r2SCAN predicts that Bi2As2Se3O4 (Amm2, #38) has a mean As–neighbor distance (4 nearest neighbors) of 2.214 Å. HSE06 predicts that InAl3Sb2As2 (P1, #1) has a mean As–neighbor distance (4 nearest neighbors) of 2.548 Å. PBEsol predicts that CdAl4Sb3AsSe (Pm, #6) has a mean As–neighbor distance (4 nearest neighbors) of 2.520 Å and a mean Sb–neighbor distance (4 nearest neighbors) of 2.659 Å. r2SCAN predicts that CsRbCd2SbAs (Imm2) has a mean As–neighbor distance (4 nearest neighbors) of 2.828 Å. r2SCAN gives Ag2SbAsSe2 (Pmn21, #31) a mean As–neighbor distance (4 nearest neighbors) of 2.613 Å. r2SCAN gives SrPd2AsP3 (Imm2, #44) a mean As–neighbor distance (4 nearest neighbors) of 2.401 Å. HSE06 predicts that Cs2Au4AsP (Amm2) has a mean As–neighbor distance (4 nearest neighbors) of 2.447 Å. r2SCAN predicts that In5GaAsPSb4 (Cm, #8) has a mean As–neighbor distance (4 nearest neighbors) of 2.646 Å and a mean P–neighbor distance (4 nearest neighbors) of 2.613 Å. PBEsol predicts that Zn2Ge2SbAs3 (C2) has a mean As–neighbor distance (4 nearest neighbors) of 2.455 Å and a mean Sb–neighbor distance (4 nearest neighbors) of 2.606 Å. HSE06+D3 gives Li4H16AsP3C4O12 (P1, #1) a mean As–neighbor distance (4 nearest neighbors) of 1.745 Å. r2SCAN predicts that In2AsPS4Se4 (C2) has a mean As–neighbor distance (4 nearest neighbors) of 2.253 Å. r2SCAN gives In5AlAs4Sb2 (Pm) a mean As–neighbor distance (4 nearest neighbors) of 2.653 Å. r2SCAN gives In6GaAs3Sb4 (Cm, #8) a mean As–neighbor distance (4 nearest neighbors) of 2.648 Å. HSE06 predicts that Fe2Si8As3P5 (P1) has a mean As–neighbor distance (4 nearest neighbors) of 2.369 Å. r2SCAN predicts that Ga3Al2N3As2 (Cm, #8) has a mean As–neighbor distance (4 nearest neighbors) of 2.365 Å. HSE06 gives B10N8AsP (C222, #21) a mean As–neighbor distance (4 nearest neighbors) of 1.911 Å.